DFT results

transition-state theory on ωB97M-V//r²SCAN+rVV10 run on methylated amorphous SiO2 (a model of SiOCH), with 2.8 Si-CH3 and 1.4 OH per nm², bis(dimethylamino)dimethylsilane adsorbed, 1.45 nm² cell (remark: not checked against measurements; one patch of a glass that a learned potential made; the slab may have a lower form) finished: Arrhenius activation energy of molecular desorption (250 °C) = 0.81 eV, log10 of the rate constant of molecular desorption in s⁻¹ (150 °C) = 8.6, log10 of the rate constant of molecular desorption in s⁻¹ (250 °C) = 10.5, log10 of the rate constant of molecular desorption in s⁻¹ (350 °C) = 11.7, log10 of the rate constant of molecular desorption in s⁻¹ (450 °C) = 12.6
rev-vdW-DF2 run on CH2NCHC(CH2)O(ads) on Cu(111) (remark: this method missed its lab check) finished: formation energy (against CH4(g), NH3(g), H2O(g) and H2(g)) = 5.87 eV
DFT-r2SCAN run on a-InGaZnO4, O atom (bonded to 2 In and 1 Zn; 3.86 Å from the defect) at an O vacancy holding one H (charge -1; as H on metal; the missing O was bonded to 2 Ga and 1 Zn; nearest metals Zn at 1.6 Å, Ga at 1.8 Å, Ga at 1.9 Å, Zn at 3.2 Å and In at 3.3 Å) (remark: such values missed their lab check; a learned potential made the glass; it may ionize in a larger cell; metals trap two of the electrons, and in HSE06 such forms are almost never as stable as charge +1) finished: quadrupole coupling C_Q of ¹⁷O = 3.99 MHz, field-gradient asymmetry η = 0.45
r²SCAN ΔSCF on r²SCAN+rVV10 geometries run on H/Si(100)-(2×1) (1 ML, one H per dimer atom), C atom (in C4H9O; bonded to 2 H, O and C) of reacted butanal (turned into C4H9O (with H from the slab, on Si)), areal coverage of 0.85 per square nanometer (remark: not checked against measurements; other products may be lower) finished: core-level C 1s binding-energy shift (relative to C bonded to H, O and C in gaseous butanal) = -2.94 eV, initial-state part of the C 1s shift (relative to C bonded to H, O and C in gaseous butanal) = -0.78 eV, final-state (screening) part of the C 1s shift (relative to C bonded to H, O and C in gaseous butanal) = -2.16 eV
DFT-r2SCAN run on amorphous 3:2:1 indium-gallium-zinc oxide, O atom (neighbours Ga at 1.83 Å (which has 4 O), Zn at 2.06 Å (4 O), In at 2.14 Å (5 O), Zn at 2.16 Å (5 O); 2.58 Å from the defect) at an O vacancy (charge +2; the missing O was bonded to 2 In and 1 Ga; nearest metals In at 2.2 Å, Ga at 2.3 Å, In at 2.6 Å, In at 3.0 Å and Ga at 3.4 Å) (remark: not checked against measurements; a learned potential made the glass; without the cell's charged background, about 0.2 eV higher per unit of positive charge; with the core hole its sign may differ) finished: initial-state O 1s binding-energy shift (relative to its element's mean in the defect-free film) = 0.55 eV, initial-state O 1s binding-energy shift (relative to the same atom without the defect) = 0.63 eV
DFT-PBEsol run on zinc-blende carborundum, interstitial gold atom, net charge +1 e (remark: from a small supercell, whose images affect the defect strongly) finished: distance from Au to C (the 2 nearest C) = 2.04 Å, stretching force constant between Au and C (the 2 nearest C) = 14.1 eV/Å², distance from Au to Si (the nearest Si) = 2.26 Å, stretching force constant between Au and Si (the nearest Si) = 12.2 eV/Å², distance from Au to C (the 3rd to 4th nearest C) = 2.38 Å, stretching force constant between Au and C (the 3rd to 4th nearest C) = 2.7 eV/Å²
scalar-relativistic MP2 run on an isolated pair of neutral Kr and Ba atoms, lowest electronic state found, relative to the separate atoms (remark: not checked against measurements) finished: interaction energy (4 Å apart) = 0.057 eV
r²SCAN with HSE06 band edges + a hydrogenic model with r²SCAN's band mass run on zinc-blende AlAs (F-43m), Te on As's site (remark: this method missed its lab check) finished: transition level above valence band (+1/0) = 2.05 eV, transition level below conduction band (+1/0) = 0.04 eV
r²SCAN+rVV10 run on Cu2O(100) with 5.6 bridging OH per nm² (a model of copper's native oxide), (1,3-cyclohexadiene)(p-cymene)ruthenium adsorbed, 1.43 nm² cell (remark: crowded by its periodic images) finished: change in the cell's dipole moment on adsorption (positive if its positive end points outward) = 0.33 e Å, zero-point correction to the adsorption energy = 0.01 eV, harmonic entropy of adsorption (250 °C, 1 bar) = -198 J/(mol K)
transition-state theory on r²SCAN+rVV10 run on hydroxylated m-ZrO2(-111) surface (4.5 bridging OH/nm²), reaction O-H* + Ru(tmm)(CO)3 → O-Ru(CO)3(tmm·H)* (Ru(tmm)(CO)3 = tricarbonyl(trimethylenemethane)ruthenium) at a full inhibitor layer of acetic acid (bound by AcOH + OH* → C2H3O2* + H2O; 4.5 per nm²), less one molecule per cell,, in-plane cell area 1.33 nm², pressure of the gas 10 Pa (remark: not checked against measurements; the product can fall back, so it assumes a further step that takes 1 s; with estimated vibrations) finished: log10 of the net rate per site in s⁻¹, ignoring competing reactions (150 °C) = -15.1, log10 of the net rate per site in s⁻¹, ignoring competing reactions (250 °C) = -14.8, log10 of the net rate per site in s⁻¹, ignoring competing reactions (350 °C) = -14.6
r²SCAN+rVV10 run on a free-standing (001) film of 4 cation layers cut from θ (C2/m) Al2O3, indexed on a 11.8 × 2.9 × 5.6 Å cell, bare (remark: not checked against measurements) finished: energy of the crystal that it was cut from relative to the bulk α (corundum, R-3c) phase = 76.9 meV per cation
optB88-vdW on rev-vdW-DF2 geometries run on pristine (111) facet of Au, ordered monolayer of the phosphonic acid C4H11O3P (R-PO(OH)2 → RPO3H* + ½ H2, R = butyl), molecular coverage 4.58 nm⁻², 1 per periodic cell (remark: this kind of calculation missed its lab check; such changes were mostly too negative; noisy by about 0.05 eV; without the herringbone reconstruction) finished: change in work function on coating = -1.14 eV